Calculated properties

PBEsol (partly with r²SCAN force constants) + T-matrix and Boltzmann transport run on zinc blende AlAs, Cr(Al) defect, 1 × 10^20 defects per cm^3, each with charge -1 and 4 unpaired electrons, no phonon scattering by free carriers (remark: the same calculation in r2SCAN missed its lab check on dopants that give free carriers; the defect's scattering is probably a little low; leaves out scattering by the defect's spin or reorientation; from a small supercell, whose images affect the defect strongly; sensitive to a small gap between the defect's levels) finished: κ_lat(200 K) = 25.9 W/m·K, κ_lat(400 K) = 16.5 W/m·K, κ_lat(600 K) = 12.2 W/m·K
r²SCAN + T-matrix and Boltzmann transport run on α-Ga2O3, Cl(O) defect, defects of charge +1 at 1×10²⁰ cm⁻³, no scattering by free electrons or holes, mean over crystal directions (remark: this method missed its lab check on dopants that give free carriers; the defect's scattering is probably a little low) finished: κ_lat(200 K) = 24.1 W/m·K, κ_lat(400 K) = 10.9 W/m·K, κ_lat(600 K) = 7.23 W/m·K
PBEsol (partly with r²SCAN force constants) + T-matrix and Boltzmann transport run on 4H-SiC (space group P63mc), Li on C's site, 4H polytype, quasi-cubic (k) C site, charge +1, Li relaxed off the site, like an interstitial beside a vacancy, no free-carrier scattering, 1e20 defects/cm³, averaged over directions (remark: the same calculation in r2SCAN missed its lab check on dopants that give free carriers; the defect's scattering is probably a little low; from a small supercell, whose images affect the defect strongly; sensitive to a small gap between the defect's levels) finished: κ_lat(200 K) = 193 W/m·K, κ_lat(400 K) = 97.4 W/m·K, κ_lat(600 K) = 70.3 W/m·K
r²SCAN + T-matrix and Boltzmann transport run on GaSb-I, Na(Ga) defect, q = -2, Na relaxed off-site to a vacancy–interstitial-like geometry, no electron–phonon scattering, defect density 1e20 cm⁻³ (remark: this method missed its lab check on dopants that give free carriers; the defect's scattering is probably a little low) finished: κ_lat(200 K) = 15.1 W/m·K, κ_lat(400 K) = 9.57 W/m·K, κ_lat(600 K) = 7.19 W/m·K
HSE06 (partly with r²SCAN force constants) + T-matrix and Boltzmann transport run on ZnTe (space group F-43m), P on Te's site, charge -1, no free-carrier scattering, 1e20 defects/cm³ (remark: the same calculation in r2SCAN missed its lab check on dopants that give free carriers; the defect's scattering is probably a little low) finished: κ_lat(200 K) = 20.7 W/m·K, κ_lat(400 K) = 10.5 W/m·K, κ_lat(600 K) = 6.66 W/m·K
r²SCAN + T-matrix and Boltzmann transport run on wurtzite ZnO (space group P63mc), Ba(Zn) defect, uncharged defects at 1E20/cm3, mean over crystal directions (remark: this method missed its lab check; may not be converged in the phonon mesh) finished: κ_lat(200 K) = 35.3 W/m·K, κ_lat(400 K) = 19.8 W/m·K, κ_lat(600 K) = 13.6 W/m·K
HSE06 (partly with r²SCAN force constants) + T-matrix and Boltzmann transport run on zinc-blende InAs (space group F-43m), W on In's site, charge +1, 2 unpaired electrons, no free-carrier scattering, 1e20 defects/cm³ (remark: the same calculation in r2SCAN missed its lab check on dopants that give free carriers; the defect's scattering is probably a little low; leaves out scattering by the defect's spin or reorientation) finished: κ_lat(200 K) = 29.1 W/m·K, κ_lat(400 K) = 15.1 W/m·K, κ_lat(600 K) = 9.84 W/m·K
r²SCAN + T-matrix and Boltzmann transport run on cubic BAs, Mo(i) defect, with 1 × 10²⁰ cm⁻³ of charge-neutral defects (remark: this method missed its lab check) finished: κ_lat(200 K) = 118 W/m·K, κ_lat(400 K) = 72.3 W/m·K, κ_lat(600 K) = 57.4 W/m·K
HSE06 (partly with r²SCAN force constants) + T-matrix and Boltzmann transport run on zinc-blende AlP (space group F-43m), B on P's site, neutral, 2 unpaired electrons, 1e20 defects/cm³ (remark: the same calculation in r2SCAN missed its lab check; leaves out scattering by the defect's spin or reorientation; rough, as its electronic state depends on the k-points; rough, as an atom is too loosely held to be harmonic) finished: κ_lat(200 K) = 49.8 W/m·K, κ_lat(400 K) = 31.4 W/m·K, κ_lat(600 K) = 23.1 W/m·K
PBEsol (partly with r²SCAN force constants) + T-matrix and Boltzmann transport run on diamond-cubic Ge (space group Fd-3m), I on Ge's site, charge +1, no free-carrier scattering, 1e20 defects/cm³ (remark: the same calculation in r2SCAN missed its lab check on dopants that give free carriers; rough, as its electronic state depends on the k-points; the host's gap nearly or wholly closes in this functional; the force constants are rough) finished: κ_lat(200 K) = 30.1 W/m·K, κ_lat(400 K) = 18.3 W/m·K, κ_lat(600 K) = 13.2 W/m·K
r²SCAN + T-matrix and Boltzmann transport run on zinc blende ZnSe (space group F-43m), H(i) defect, N_defect = 1e20 cm^-3, charge state +1, free-carrier scattering omitted (remark: this method missed its lab check on dopants that give free carriers; the defect's scattering is probably a little low; rough, as an atom is too loosely held to be harmonic) finished: κ_lat(200 K) = 14.8 W/m·K, κ_lat(400 K) = 8.56 W/m·K, κ_lat(600 K) = 5.90 W/m·K
PBEsol (partly with r²SCAN force constants) + T-matrix and Boltzmann transport run on C (space group Fd-3m), Mo on C's site, charge +2, Mo relaxed off the site, no free-carrier scattering, 1e20 defects/cm³ (remark: the same calculation in r2SCAN missed its lab check on dopants that give free carriers; from a small supercell, whose images affect the defect strongly) finished: κ_lat(200 K) = 666 W/m·K, κ_lat(400 K) = 354 W/m·K, κ_lat(600 K) = 319 W/m·K
PBEsol (partly with r²SCAN force constants) + T-matrix and Boltzmann transport run on corundum (Al2O3), N(i) defect, defects of charge +3 at 1×10²⁰ cm⁻³, no scattering by free electrons or holes, mean over crystal directions (remark: the same calculation in r2SCAN missed its lab check on dopants that give free carriers; the defect's scattering is probably a little low) finished: κ_lat(200 K) = 43.5 W/m·K, κ_lat(400 K) = 19.8 W/m·K, κ_lat(600 K) = 13.6 W/m·K
PBEsol (partly with r²SCAN force constants) + T-matrix and Boltzmann transport run on ZB GaAs, Zn(i) defect, 1 × 10²⁰ cm⁻³ defects in the +1 charge state, 1 unpaired electron each, excluding scattering by free carriers (remark: the same calculation in r2SCAN missed its lab check on dopants that give free carriers; the defect's scattering is probably a little low; leaves out scattering by the defect's spin or reorientation; from a small supercell, whose images affect the defect strongly) finished: κ_lat(200 K) = 30.8 W/m·K, κ_lat(400 K) = 17.0 W/m·K, κ_lat(600 K) = 11.7 W/m·K